compound & symmetry & case & theory & remark & result \\
\hline
HfPtSe$_{4}$ & No. 10 & biaxial ε$_{∥}$ = -3%, (100) plane & PET-OMat-S+D3(BJ) (machine-learned potential) & - & energy relative to the unstrained structure 13.67 meV/atom; average in-plane stress (tensile positive) -3.173 GPa \\
ordered NiSi$_{0.25}$Ge$_{0.75}$ & No. 31 & uniaxially strained by +3% along [001], zero transverse strain & PET-OMat-S (machine-learned potential) & - & energy relative to the unstrained structure 6.050 meV/atom; uniaxial tensile stress (negative in compression) 4.695 GPa \\
ScNbO$_{4}$ & No. 31 & -1% axial strain in the [001] direction & PET-OMat-S (machine-learned potential) & - & energy relative to the unstrained structure 0.800 meV/atom; uniaxial tensile stress (negative in compression) -2.054 GPa \\
ScInAl$_{4}$N$_{6}$ & No. 8 & biaxial ε$_{∥}$ = +1.5%, (001) plane & GGA-PBE & - & energy relative to the unstrained structure 5.470 meV/atom; average in-plane stress (tensile positive) 4.907 GPa \\
Li2SrTaNbO7 & I4mm & -2% uniaxial strain along [001] & GGA-PBEsol & - & energy relative to the unstrained structure 1.410 meV/atom; uniaxial tensile stress (negative in compression) -1.555 GPa \\
rock-salt CaO & - & biaxial ε$_{∥}$ = +3%, (001) plane & PBEsol+D4 & - & energy relative to the unstrained structure 17.67 meV/atom; average in-plane stress (tensile positive) 6.529 GPa \\
ordered In$_{0.5}$Ga$_{0.5}$N & No. 115 & uniaxially strained by +2% along [100], zero transverse strain & GGA-PBEsol & - & energy relative to the unstrained structure 4.261 meV/atom; uniaxial tensile stress (negative in compression) 5.374 GPa \\
Fe & No. 139 & +2.4% axial strain in the [001] direction & GGA-PBE & doubtful & energy relative to the unstrained structure 3.875 meV/atom \\